First-principles data

Q: What does r2SCAN meta-GGA give for Nb9O16Rb4 [Fmm2, #42]?
A: The formation energy per atom is -2.5 eV atom⁻¹.

Task: estimate the r2SCAN meta-GGA result for Bi7O32TlV8 [P2, #3].
Answer: formation energy per atom -2.1 eV atom⁻¹